clean Mo(110), MoOCl4 adsorbed on a full inhibitor layer of 3-hexyne (bound by hexyne → C6H9* + ½ H2; 3.3 per nm²), 1.54 nm² cell | transition-state theory on rev-vdW-DF2//r2SCAN+rVV10 (remark: not checked against measurements; the adsorbed precursor is ionized, so this holds only at about one per cell; with estimated vibrations) | Arrhenius activation energy of molecular desorption at 400 °C 1.43 eV | log10 of the molecular desorption rate constant in s⁻¹ at 250 °C 2.8 | log10 of the molecular desorption rate constant in s⁻¹ at 400 °C 5.9 | log10 of the molecular desorption rate constant in s⁻¹ at 550 °C 7.8
SiOCH model surface of methylated a-SiO2 (2.8 Si-CH3/nm², 1.4 OH/nm²), RuO4 adsorbed on a full inhibitor layer of HCOOH (bound by HCOOH + OH* → CHO2* + H2O; 1.4 per nm²), less one molecule per cell,, 1.45 nm² cell | transition-state theory on HSE06-D3(BJ)//r2SCAN+rVV10 (remark: not checked against measurements; one patch of a glass that a learned potential made; the slab may have a lower form; with estimated vibrations) | Arrhenius activation energy of molecular desorption at 250 °C 0.53 eV | log10 of the molecular desorption rate constant in s⁻¹ at 150 °C 9.1 | log10 of the molecular desorption rate constant in s⁻¹ at 250 °C 10.3 | log10 of the molecular desorption rate constant in s⁻¹ at 350 °C 11.1
non-crystalline HfO2 with 6.7 surface OH groups per square nanometer, tetrakis(dimethylamido)hafnium adsorbed on a full inhibitor layer of methoxytrimethylsilane (bound by SiMe3(OMe) + H* → SiC3H9* + CH4O; 2.5 per nm²), 1.19 nm² cell | transition-state theory on ωB97M-V//r2SCAN+rVV10 (remark: not checked against measurements; one patch of a glass that a learned potential made; with estimated vibrations) | Arrhenius activation energy of molecular desorption at 250 °C 0.94 eV | log10 of the molecular desorption rate constant in s⁻¹ at 150 °C 7.9 | log10 of the molecular desorption rate constant in s⁻¹ at 250 °C 10.1 | log10 of the molecular desorption rate constant in s⁻¹ at 350 °C 11.5
clean TiN(100), MoCl5 adsorbed on a full inhibitor layer of bis(dimethylamino)dimethylsilane (bound by SiMe2(NMe2)2 → SiC4H12N* + C2H6N*; 1.1 per nm²), 1.78 nm² cell | transition-state theory on r2SCAN+rVV10 (remark: not checked against measurements; with estimated vibrations) | Arrhenius activation energy of molecular desorption at 400 °C 4.53 eV | lg(A/s⁻¹) for desorption of the undissociated molecule, T = 400 °C 19.3 | log10 of the molecular desorption rate constant in s⁻¹ at 250 °C -24.4 | log10 of the molecular desorption rate constant in s⁻¹ at 400 °C -14.7 | log10 of the molecular desorption rate constant in s⁻¹ at 550 °C -8.5